According to r²SCAN, an O atom (bonded to 3 Ga; 3.48 Å from the defect) at an O vacancy holding two H (charge 0; as two H on metals; the missing O was bonded to 1 Ga and 3 Zn; nearest metals Zn at 1.7 Å, Zn at 2.0 Å, Ga at 2.3 Å, Zn at 2.9 Å and Ga at 3.2 Å) in amorphous 1:3:2 indium-gallium-zinc oxide (remark: such values missed their lab check; a learned potential made the glass) has a quadrupole coupling C_Q of ¹⁷O of 5.70 MHz and a field-gradient asymmetry η of 0.14. At the r2SCAN with semicore states level, an O atom (bonded to 1 In and 2 Ga at 1.85 to 2.07 Å) in amorphous In-Ga oxide (In:Ga = 1:5) (defect-free, quenched sample 7) (remark: such values missed their lab check; a learned potential made the glass) shows a quadrupole coupling C_Q of ¹⁷O of 6.35 MHz. At the LAK on r2SCAN geometries level, an O atom (bonded to 2 In and 2 Zn; 3.56 Å from the defect) at an O vacancy holding two H (charge 0; as two H on metals; the missing O was bonded to 3 In and 1 Zn; nearest metals Zn at 1.9 Å, In at 2.1 Å, In at 2.2 Å, In at 2.8 Å and In at 3.0 Å) in amorphous In-Zn oxide (In:Zn = 1:1) (remark: such values missed their lab check; a learned potential made the glass) shows a quadrupole coupling C_Q of ¹⁷O of 1.98 MHz. At the r2SCAN with semicore states level, an O atom (bonded to 3 In and 1 Ga at 1.91 to 2.29 Å) in amorphous 3:2:1 indium-gallium-zinc oxide (no defects, quench #7) (remark: such values missed their lab check; a learned potential made the glass) shows a quadrupole coupling C_Q of ¹⁷O of 3.11 MHz. At the LAK on r2SCAN geometries level, an O atom (bonded to 2 Ga and 1 Zn; 2.91 Å from the defect) at an O vacancy holding two H (charge 0; as two H on metals; the missing O was bonded to 3 Ga; nearest metals Ga at 2.1 Å, Ga at 2.3 Å, Ga at 2.9 Å, Zn at 3.0 Å and Ga at 3.2 Å) in amorphous 1:4:1 indium-gallium-zinc oxide (remark: such values missed their lab check; a learned potential made the glass; includes a lasting rearrangement of the glass) shows a quadrupole coupling C_Q of ¹⁷O of 4.22 MHz. According to r²SCAN, an O atom (bonded to 2 Ga and 1 Zn; to 3 Ga and 1 Zn without the defect; 3.49 Å from the defect) at an O vacancy holding two H (charge +2; as one H on metal and a hydroxyl; the missing O was bonded to 3 Ga; nearest metals Ga at 1.9 Å, Ga at 2.0 Å, Ga at 2.1 Å, Zn at 3.0 Å and Ga at 3.1 Å) in amorphous gallium zinc oxide with an atomic Ga:Zn ratio of 5:1 (remark: such values missed their lab check; a learned potential made the glass) has a quadrupole coupling C_Q of ¹⁷O of 3.28 MHz and a field-gradient asymmetry η of 0.78. According to r2SCAN with semicore states, an O atom (bonded to 3 Ga at 1.85 to 1.99 Å) in amorphous indium gallium oxide with an atomic In:Ga ratio of 1:2 (no defects, quench #3) (remark: such values missed their lab check; a learned potential made the glass) has a quadrupole coupling C_Q of ¹⁷O of 4.54 MHz. According to HSE06 on r2SCAN geometries, an O atom (bonded to 3 In and 1 Zn; 3.55 Å from the defect) at an O vacancy with one H 2.2 Å away (charge -1; as H on metal; the missing O was bonded to 1 Ga and 2 Zn; the metals nearest to the vacant site are In at 1.6 Å, In at 1.8 Å, Ga at 2.5 Å, Zn at 2.6 Å and Zn at 3.2 Å) in amorphous 2:1:3 indium-gallium-zinc oxide (remark: such values missed their lab check; a learned potential made the glass; the structure isn't a minimum in HSE06; metals trap two of the electrons, and in HSE06 such forms are almost never as stable as charge +1; includes a lasting rearrangement of the glass) has a quadrupole coupling C_Q of ¹⁷O of 2.01 MHz. According to r2SCAN with semicore states, an O atom (bonded to 1 Ga and 2 Zn at 1.88 to 2.05 Å) in amorphous Ga-Zn oxide (Ga:Zn = 2:1) (defect-free, quenched sample 4) (remark: such values missed their lab check; a learned potential made the glass) has a quadrupole coupling C_Q of ¹⁷O of -2.93 MHz. At the LAK on r2SCAN geometries level, an O atom (bonded to 3 In; 3.78 Å from the defect) at an O vacancy holding two H (charge +2; as one H on metal and a hydroxyl; the missing O was bonded to 4 In; nearest metals In at 2.0 Å, In at 2.3 Å, In at 2.4 Å, In at 2.9 Å and In at 4.0 Å) in a-In2O3 (remark: such values missed their lab check; a learned potential made the glass) shows a quadrupole coupling C_Q of ¹⁷O of 3.80 MHz. At the r²SCAN level, an O atom (bonded to 2 In and 1 Zn; to 3 In and 1 Zn without the defect; 2.87 Å from the defect) at an O vacancy (charge +2; the missing O was bonded to 1 In and 3 Zn; nearest metals Zn at 2.0 Å, Zn at 2.0 Å, In at 2.4 Å, Zn at 2.5 Å and Zn at 2.9 Å) in amorphous 1:3:6 indium-gallium-zinc oxide (remark: such values missed their lab check; a learned potential made the glass) shows a quadrupole coupling C_Q of ¹⁷O of 4.88 MHz and a field-gradient asymmetry η of 0.15. According to HSE06 on r2SCAN geometries, an O atom (bonded to 3 In and 1 Zn; 2.54 Å from the defect) at an O vacancy holding one H (charge -1; as H on metal; the missing O was bonded to 1 In, 1 Ga and 2 Zn; nearest metals Ga at 1.7 Å, Zn at 1.9 Å, In at 2.1 Å, Zn at 2.2 Å and Zn at 3.4 Å) in InGaZnO4 quenched into the amorphous state at 270 K ps⁻¹ (remark: such values missed their lab check; a learned potential made the glass; metals trap two of the electrons, and in HSE06 such forms are almost never as stable as charge +1) has a quadrupole coupling C_Q of ¹⁷O of -2.59 MHz. According to LAK on r2SCAN geometries, an O atom (bonded to 1 Ga and 3 Zn; 2.85 Å from the defect) at an O vacancy with one H 3.9 Å away (charge -1; as H on metal; the missing O was bonded to 3 Ga; the metals nearest to the vacant site are Ga at 1.3 Å, Ga at 1.5 Å, Zn at 1.8 Å, Zn at 3.2 Å and Zn at 3.3 Å) in amorphous gallium zinc oxide with an atomic Ga:Zn ratio of 1:1 (remark: such values missed their lab check; a learned potential made the glass; metals trap two of the electrons) has a quadrupole coupling C_Q of ¹⁷O of 2.69 MHz. According to HSE06 on r2SCAN geometries, an O atom (bonded to 4 Zn; 3.78 Å from the defect) at interstitial H (charge -1; as a hydroxyl; nearest metals Zn at 2.5 Å, In at 2.5 Å, Zn at 2.6 Å, In at 2.7 Å and Zn at 2.7 Å) in amorphous In-Zn oxide (In:Zn = 1:3) (remark: such values missed their lab check; a learned potential made the glass; it may ionize in a larger cell; metals trap two of the electrons, and in HSE06 such forms are almost never as stable as charge +1) has a quadrupole coupling C_Q of ¹⁷O of -1.92 MHz. At the r²SCAN level, an O atom (bonded to 2 In and 1 Zn; to 2 In and 2 Zn without the defect; 1.68 Å from the defect) at interstitial H (charge +1; as a hydroxyl; nearest metals Zn at 2.4 Å, In at 2.5 Å, In at 2.6 Å, In at 2.7 Å and In at 3.0 Å) in amorphous In-Ga-Zn oxide (In:Ga:Zn = 5:1:6) (remark: such values missed their lab check; a learned potential made the glass; the structure isn't a minimum in HSE06) shows a quadrupole coupling C_Q of ¹⁷O of 2.47 MHz and a field-gradient asymmetry η of 0.63. According to r²SCAN, an O atom (bonded to 3 In; 2.98 Å from the defect) at interstitial H (charge -1; as H on metal; nearest metals Zn at 1.7 Å, In at 2.0 Å, Zn at 2.5 Å, In at 3.1 Å and In at 3.3 Å) in amorphous indium zinc oxide with an atomic In:Zn ratio of 2:1 (remark: such values missed their lab check; a learned potential made the glass; usually not the lowest form at this charge; includes a lasting rearrangement of the glass) has a quadrupole coupling C_Q of ¹⁷O of 3.59 MHz and a field-gradient asymmetry η of 0.34. According to HSE06 on r2SCAN geometries, an O atom (bonded to 1 In and 2 Ga; 2.78 Å from the defect) at an O vacancy holding one H (charge +1; as H on metal; the missing O was bonded to 3 In and 1 Ga; nearest metals Ga at 1.9 Å, In at 2.3 Å, In at 2.6 Å, In at 2.7 Å and Ga at 3.6 Å) in amorphous indium gallium oxide with an atomic In:Ga ratio of 1:1 (remark: such values missed their lab check; a learned potential made the glass) has a quadrupole coupling C_Q of ¹⁷O of 6.55 MHz. According to r2SCAN with semicore states, an O atom (bonded to 3 In at 2.09 to 2.22 Å) in amorphous In-Ga oxide (In:Ga = 2:1) (defect-free, quenched sample 8) (remark: such values missed their lab check; a learned potential made the glass) has a quadrupole coupling C_Q of ¹⁷O of 5.94 MHz. According to LAK on r2SCAN geometries, an O atom (bonded to 1 Ga and 2 Zn; 3.42 Å from the defect) at interstitial H (charge -1; as a hydroxyl; nearest metals Zn at 2.5 Å, Zn at 2.5 Å, Ga at 2.6 Å, Ga at 2.6 Å and Ga at 2.9 Å) in amorphous 1:2:1 indium-gallium-zinc oxide (remark: such values missed their lab check; a learned potential made the glass; metals trap two of the electrons, and in HSE06 such forms are almost never as stable as charge +1; includes a lasting rearrangement of the glass) has a quadrupole coupling C_Q of ¹⁷O of 4.39 MHz. At the LAK on r2SCAN geometries level, an O atom (bonded to 3 In and 1 Zn; 3.31 Å from the defect) at interstitial H (charge -1; as H on metal; nearest metals Zn at 1.6 Å, In at 1.9 Å, Ga at 3.4 Å, Zn at 3.5 Å and Zn at 3.5 Å) in amorphous 2:1:2 indium-gallium-zinc oxide (remark: such values missed their lab check; a learned potential made the glass; usually not the lowest form at this charge) shows a quadrupole coupling C_Q of ¹⁷O of -2.46 MHz. At the LAK on r2SCAN geometries level, an O atom (bonded to 2 In and 1 Ga at 1.86 to 2.18 Å) (the lower in coupling of 2 such) in amorphous 3:1:1 indium-gallium-zinc oxide (no defects, quench #5) (remark: such values missed their lab check; a learned potential made the glass) shows a quadrupole coupling C_Q of ¹⁷O of 4.57 MHz. At the r²SCAN level, an O atom (bonded to 1 In and 3 Zn; 3.04 Å from the defect) at interstitial H (charge -1; as a hydroxyl; nearest metals Zn at 2.4 Å, Zn at 2.4 Å, Zn at 2.5 Å, Zn at 2.6 Å and Zn at 2.6 Å) in amorphous indium zinc oxide with an atomic In:Zn ratio of 1:5 (remark: such values missed their lab check; a learned potential made the glass; it may ionize in a larger cell; metals trap two of the electrons, and in HSE06 such forms are almost never as stable as charge +1; includes a lasting rearrangement of the glass) shows a quadrupole coupling C_Q of ¹⁷O of 2.23 MHz and a field-gradient asymmetry η of 0.58. According to LAK on r2SCAN geometries, an O atom (bonded to 1 In, 2 Ga and 1 Zn at 1.86 to 2.33 Å) in amorphous 2:3:1 indium-gallium-zinc oxide (no defects, quench #7) (remark: such values missed their lab check; a learned potential made the glass) has a quadrupole coupling C_Q of ¹⁷O of -2.87 MHz. According to LAK on r2SCAN geometries, an O atom (bonded to 2 In and 2 Zn; 2.68 Å from the defect) at interstitial H (charge -1; as a hydroxyl; nearest metals In at 2.5 Å, In at 2.5 Å, Zn at 2.5 Å, In at 2.6 Å and In at 2.7 Å) in amorphous In-Ga-Zn oxide (In:Ga:Zn = 5:1:3) (remark: such values missed their lab check; a learned potential made the glass; it may ionize in a larger cell; metals trap two of the electrons, and in HSE06 such forms are almost never as stable as charge +1; includes a lasting rearrangement of the glass) has a quadrupole coupling C_Q of ¹⁷O of -1.84 MHz.